DFT results

Within r2SCAN linear response, AgMg2F6 (P4_2/mnm) (transition: Néel) is found to have a spin-wave speed c from linear-response exchange parameters of 18.9 km s⁻¹.